Computed values

* (10-10)-oriented NiAs-type SnCu surface, 7.1 Å film: PBE+D3(BJ) work function 4.17 eV
* (11-20)-oriented NiAs-type zirconium monotelluride surface (space group No. 194), 7.4 Å film: DFT-LDA work function 3.82 eV
* (110)-oriented rock-salt zirconium(III) nitride surface, 9.8 Å film: GGA-PBEsol work function 2.77 eV; vs experiment: ZrN (Fm-3m): work function 3.9 eV
* TiPdSi2 (space group Pmn21), (100) surface, 5.9 Å film: GGA-PBEsol work function 4.61 eV
* (100)-oriented niobium monoarsenide surface (space group No. 109), 8.6 Å film: GGA-PBEsol work function 4.63 eV
* (100)-oriented CeNi2Ge2 surface (space group No. 139), 8.2 Å film: GGA-PBEsol work function 4.01 eV
* (100)-oriented ZrCuSi2 surface (space group No. 129), 3.7 Å film: GGA-PBEsol work function 4.69 eV
* W2MoSi6 (space group C222), (001) surface, 19.8 Å film: GGA-PBEsol work function 4.35 eV
* (100)-oriented CsCuCl2Br surface (space group No. 63), 14.5 Å film: r2SCAN meta-GGA work function 5.57 eV
* Fe2SSe, two-dimensional (2D) nanosheet: r2SCAN meta-GGA (remark: doubtful) work function 4.93 eV
* W3Mo2 (space group Fmmm), (010) surface, 6.7 Å film: GGA-PBEsol work function 4.90 eV
* (010)-oriented ZrTi2FeNi2 surface (space group No. 11), 4.1 Å film: GGA-PBEsol (remark: doubtful) work function 3.87 eV
* BiSbSeTe2, Br_{Te} defect (next to 2 Bi and 1 Sb) in a sheet, 1 in 8: GGA-PBE (remark: doubtful) work function 4.25 eV
* (100)-oriented GaAl3 surface (space group No. 11), 6.6 Å film: PBEsol+D3(BJ) work function 4.28 eV
* (11-20)-oriented CoCu surface (space group No. 187), 7.5 Å film: GGA-PBE work function 4.43 eV
* (10-10)-oriented Hf2CN surface (space group No. 166), 3.7 Å film: GGA-PBEsol work function 3.77 eV
* (010)-oriented W2Si3Ge surface (space group No. 38), 4.6 Å film: PW91 work function 4.68 eV
* hafnium(IV) selenide, Br_{Se} defect in a sheet, 7.14% Br: GGA-PBEsol (remark: doubtful) work function 5.02 eV
* (11-20)-oriented TaNbN2 surface (space group No. 187), 5.9 Å film: GGA-PBEsol work function 4.26 eV
* MoRuSi (space group F-43m), (110) surface, 8.1 Å film: GGA-PBEsol work function 4.45 eV
* TiGeSi, (010) surface slab, about 8 Å thick (on the ordered crystal's own axes), with Ta for the outermost Ge: PW91 work function 3.20 eV
* TaWS4 (space group No. 8), two-dimensional (2D) nanosheet, 1 layer: rev-vdW-DF2 work function 5.89 eV
* NbWS4, Sc_{Nb} defect in a sheet, 1 in 6: GGA-PBEsol work function 5.96 eV
* nickel monoaluminide, (110) surface slab, about 14 Å thick: DFT-LDA work function 4.81 eV
* (001)-oriented PdAg2 surface (space group No. 71), 13.0 Å film: GGA-PBE work function 4.33 eV
* Nb3B2 (space group P4/mbm), (100) surface, 9.2 Å film: DFT-LDA work function 4.18 eV; vs experiment: Nb3B2 (P4/mbm): work function 3.35 eV (extrapolated to 0 K from linear high-temperature dependence)
* (001)-oriented W3Mo2Si10 surface (space group No. 69), 11.4 Å film: GGA-PBE work function 4.29 eV
* 1T-titanium(IV) selenide, two-dimensional (2D) nanosheet, 2 layers: rev-vdW-DF2 work function 5.56 eV
* (001)-oriented Ti2Ag surface (space group No. 139), 6.0 Å film: DFT-LDA work function 4.35 eV
* (100)-oriented B31 nickel monosilicide surface, 5.1 Å film: GGA-PBE work function 4.81 eV; vs experiment: NiSi (Pnma): work function 4.82 eV
* (11-20)-oriented Hf2Zr2C3N surface (space group No. 166), 6.5 Å film: GGA-PBEsol work function 3.21 eV
* Ca2SnGe, (010) film, about 9 Å thick (on the ordered crystal's own axes), with Sr for the outermost Ca: HSE06 hybrid DFT work function 3.24 eV